{"formula": "substitutional Mn on the Mo site at the (112)[11̄0] symmetric tilt grain boundary of C11b MoSi₂", "case": "areal solute density 4.89 atoms/nm²", "xc": "r2SCAN + Landauer transport", "remark": "this method missed its lab check on pure metals' clean boundaries; the functionals differ widely on the added resistance; what a magnetic solute adds depends strongly on the functional; the functionals differ on the solute's moment; may not be converged; sensitive to the cell, as the crystal has few channels", "specific resistance for spin-up electrons [fΩ m²]": 50.1, "RA_↓ [fΩ m²]": 31.3}
{"formula": "bcc Mo(110) / about 7 Å of melt-quenched MoO2 / bcc W(110) junction", "case": "the lowest in energy of 3 small samples, listed from the bottom up, strained by up to 0.3%, close-packed rows parallel", "xc": "LDA + Landauer transport", "remark": "the same calculation in r2SCAN missed its lab check on sharp joins of pure metals; a learned potential made the glass; the film has reacted with the leads; its magnetic state is unsure", "specific resistance for spin-up electrons [fΩ m²]": 11.4, "RA_↓ [fΩ m²]": 11.5}
{"formula": "interlayer of oxygen (2.8 atoms/nm²) sandwiched between two (0001) surfaces of C40-type VSi₂", "case": "from bottom to top, no twist between close-packed directions", "xc": "r2SCAN + Landauer transport", "remark": "this method missed its lab check on sharp joins of pure metals; an idealized interface; its magnetic state is unsure", "specific resistance for spin-up electrons [fΩ m²]": 4.04, "RA_↓ [fΩ m²]": 3.34}
{"formula": "Ti substituting for Al at the Σ5 (310)[001] symmetric tilt grain boundary in L12 Al₃Sc", "case": "areal solute density 1.89 atoms/nm²", "xc": "LDA + Landauer transport", "remark": "the same calculation in r2SCAN missed its lab check on pure metals' clean boundaries; what a magnetic solute adds depends strongly on the functional; the functionals differ on the solute's moment; may not be converged; its magnetic state is unsure", "specific resistance for spin-up electrons [fΩ m²]": 3.72, "RA_↓ [fΩ m²]": 3.72}
{"formula": "CsCl-type RuAl Σ3 (111)[11̄0] symmetric tilt boundary with Co replacing Al", "case": "areal solute density 6.49 atoms/nm²", "xc": "PBEsol + Landauer transport", "remark": "the same calculation in r2SCAN missed its lab check on pure metals' clean boundaries; what a magnetic solute adds depends strongly on the functional; may not be converged; its magnetic state is unsure", "specific resistance for spin-up electrons [fΩ m²]": 5.36, "RA_↓ [fΩ m²]": 3.49}
{"formula": "manganese on the Co sublattice at the Σ11 (113)[11̄0] symmetric tilt grain boundary in fluorite CoSi₂", "case": "areal solute density 1.07 atoms/nm²", "xc": "LDA + Landauer transport", "remark": "the same calculation in r2SCAN missed its lab check on pure metals' clean boundaries; the functionals differ widely on the added resistance; what a magnetic solute adds depends strongly on the functional; the functionals differ on the solute's moment; may not be converged", "specific resistance for spin-up electrons [fΩ m²]": 3.72, "RA_↓ [fΩ m²]": 3.71}
{"formula": "Co at the grain boundary of a Σ5 (001) twist bicrystal of fcc Rh", "case": "occupying Rh lattice sites, 2.77 solutes per nm²", "xc": "r2SCAN + Landauer transport", "remark": "this method missed its lab check on pure metals' clean boundaries; what a magnetic solute adds depends strongly on the functional; may not be converged", "specific resistance for spin-up electrons [fΩ m²]": 1.03, "RA_↓ [fΩ m²]": 0.891}
{"formula": "CsCl-type NiAl Σ3 (112)[11̄0] symmetric tilt boundary with Mn replacing Ni", "case": "areal solute density 1.24 atoms/nm²", "xc": "PBEsol + Landauer transport", "remark": "the same calculation in r2SCAN missed its lab check on pure metals' clean boundaries; what a magnetic solute adds depends strongly on the functional; may not be converged", "specific resistance for spin-up electrons [fΩ m²]": 0.599, "RA_↓ [fΩ m²]": 1.21}